DFT results

Compound & Space group & System & Method & Energy of substitution [eV] \\
\hline
TiAu2 & I4/mmm & Hf substituting for Ti, 1 in 9 & MACE-MPA-0 (machine-learned potential) & -0.37 \\
B2 NiAl & Pm-3m & Rh substituting for Ni, 1 in 16 & HSE06 & -1.09 \\